DFT results

DFT-PBE run on titanium niobium vanadium sulfide Ti₂NbVS₈ (Pmmm), [010]–[100] shear strain: +4.5% finished: total magnetic moment per atom = 0.1 Bohr magnetons per atom
revPBE run on manganese zinc telluride MnZnTe₂ (P4̄m2) finished: total magnetic moment per atom = 0.0 Bohr magnetons per atom
DFT (LDA) run on niobium titanium oxide NbTi₃O₈ (C2/m), +2.4% strain applied along the [100] axis finished: total magnetic moment per atom = 0.0 Bohr magnetons per atom
PBE+U run on lanthanum manganese tin oxide La₂Mn₂SnO₉ (C2/m) finished: total magnetic moment per atom = 0.4 Bohr magnetons per atom
DFT (r2SCAN) run on NaFeP₃O₉ (P6̄c2) finished: total magnetic moment per atom = 0.0 Bohr magnetons per atom
DFT-PBEsol run on strontium iron vanadium oxide Sr₂FeVO₆ (P4/mmm), P = 8 GPa finished: total magnetic moment per atom = 0.3 Bohr magnetons per atom
DFT-PBE run on intermetallic Cd₃Pr (R3̄m) finished: total magnetic moment per atom = 0.0 Bohr magnetons per atom
DFT-PBE run on Zr3Fe3SnSi5 (Immm) finished: total magnetic moment per atom = 0.0 Bohr magnetons per atom
DFT-PBE run on vanadium palladium silicide VPdSi (P6̄2m) (remark: not the ground state) finished: total magnetic moment per atom = 0.4 Bohr magnetons per atom
DFT (r2SCAN) run on intermetallic MnFe₂Pd₄Pt₅ (Pmm2), -1% strain applied along the [010] axis finished: total magnetic moment per atom = 1.2 Bohr magnetons per atom
WC run on copper zinc oxide CuZn₂O₃ (C2) finished: total magnetic moment per atom = 0.0 Bohr magnetons per atom
DFT-PBE run on titanium yttrium aluminum oxide TiYAl₂O₆ (P3̄m1), [11̄00]–[0001] shear strain: +6.75% finished: total magnetic moment per atom = 0.1 Bohr magnetons per atom
DFT (r2SCAN) run on Cs2OsCl3Br3 (Fmm2) finished: total magnetic moment per atom = 0.2 Bohr magnetons per atom
WC run on vanadium sulfide VS₂, free-standing 2D crystal, +1.5% uniaxial strain along the shortest lattice vector finished: total magnetic moment per atom = 0.3 Bohr magnetons per atom
DFT-PBE run on VOsC2 (Pnma) finished: total magnetic moment per atom = 0.0 Bohr magnetons per atom
DFT (r2SCAN) run on lithium manganese fluoride LiMn₂F₅ (Cmcm) finished: total magnetic moment per atom = 0.0 Bohr magnetons per atom
DFT-PBEsol run on nickel manganese oxide NiMnO₃ (R3) finished: total magnetic moment per atom = 0.4 Bohr magnetons per atom; vs measured: NiMnO3 (R-3): saturation moment per atom 0.088 μB (298 K, room temperature, not ground state)
rev-vdW-DF2 run on Mn₂AsCl (P4mm), (001) in-plane biaxial strain of +1.2% finished: total magnetic moment per atom = 0.0 Bohr magnetons per atom
DFT-PBE run on rubidium manganese telluride RbMnTe₂ (I4̄m2) finished: total magnetic moment per atom = 1.0 Bohr magnetons per atom
PBE+U run on gadolinium thallium oxide GdTlO₂ (Pnma) finished: total magnetic moment per atom = 0.0 Bohr magnetons per atom
WC run on iron nitride Fe₄N (Pm3̄m), at the lattice parameters of V₄N finished: total magnetic moment per atom = 2.1 Bohr magnetons per atom; vs measured: unstrained Fe4N (Pm-3m): saturation moment per atom 1.78 μB (0 K, absolute saturation)
DFT-PBEsol run on BaPbFeBiO₆ (F4̄3m), magnetic moments reversed on every other (111) plane finished: total magnetic moment per atom = 0.0 Bohr magnetons per atom
optB88-vdW run on MnB2 (P6/mmm), -2.4% biaxial strain in the (11-20) plane (remark: not the ground state) finished: total magnetic moment per atom = 0.6 Bohr magnetons per atom; vs measured: unstrained MnB2 (AlB2 type, P6/mmm): saturation moment per atom 0.0833 μB (bulk magnetic measurements)
DFT-PBEsol run on cubic Laves phase ZrFe₂ finished: total magnetic moment per atom = 1.0 Bohr magnetons per atom; vs measured: saturation moment per atom 1.07 μB (C15)